{"formula": "YAgGa", "sg": "P-6m2", "xc": "r2SCAN", "D(EF) [per eV per atom]": 0.33}
{"formula": "Y3Ti4O12", "sg": "Pnma", "xc": "r2SCAN+U", "magnetization M [μB per atom]": 0.00}
{"formula": "C12H12Cl4CuN2", "sg": "P-1", "xc": "r2SCAN+rVV10", "main component Vzz of the EFG tensor at N [×10²¹ V/m²]": 1.93, "EFG asymmetry (N)": 0.22, "absolute value of eQV_zz/h at the nitrogen nucleus [MHz]": 0.955, "highest zero-field quadrupole resonance frequency of the N nuclei [MHz]": 0.769, "main component Vzz of the EFG tensor at Cu [×10²¹ V/m²]": -7.48, "EFG asymmetry (Cu)": 0.04}
{"formula": "GaMoNbC", "sg": "P-3m1", "xc": "r2SCAN", "unscreened Drude plasma frequency ħω_p [eV]": 4.36, "lowest bare plasma energy over all polarisations [eV]": 1.62, "lowest-energy plasmon [eV]": 20.91, "solar absorptivity of the opaque material [%]": 45, "light transmittance τv of a 10 nm layer [%]": 26, "width of the hyperbolic frequency range [eV]": 0.13}
{"formula": "V2Zr3Ge3", "sg": "P6_3/mcm", "xc": "r2SCAN", "B0 [GPa]": 130}
{"formula": "Pb2SrBr6", "sg": "R-3m", "xc": "HSE06", "calculated minimum direct energy gap [eV]": 3.54, "calculated band-gap energy (incl. SOC) [eV]": 2.79, "calculated min. direct gap (incl. SOC) [eV]": 2.97}
{"formula": "Zn3(PO4)2", "sg": "P21/c", "xc": "r2SCAN", "effective mass of electrons at an angle of 7° to the crystallographic a axis [m_e]": 0.40, "electron effective mass along the b axis [m_e]": 0.42, "electron effective mass at 7° from the normal to the ab plane [m_e]": 0.47}
{"formula": "Ba3Sn2Sb4", "sg": "C2/m", "xc": "r2SCAN+rVV10", "Re(ε) at 633 nm": 13, "absorptive part ε2 of the complex permittivity for 633 nm light": 14}
{"formula": "Rh4Ru3Cr2", "sg": "P-1", "xc": "r2SCAN", "magnetization M [μB per atom]": 0.00}
{"formula": "CoV2O10P2", "sg": "P2_1/c", "xc": "r2SCAN+U", "B0 [GPa]": 107}
{"formula": "RhTe5", "sg": "Cmmm", "xc": "r2SCAN+rVV10", "main component Vzz of the EFG tensor at Rh [×10²¹ V/m²]": 7.90, "EFG asymmetry (Rh)": 0.05}
{"formula": "PdNi3Ca2Sb4", "sg": "P-4m2", "xc": "r2SCAN", "interband ε2 at 0.5 eV": 65, "interband ε2 at 0.75 eV": 41, "interband ε2 at 1 eV": 28, "interband ε2 at 1.25 eV": 20, "interband ε2 at 1.5 eV": 13, "interband ε2 at 2 eV": 8.6}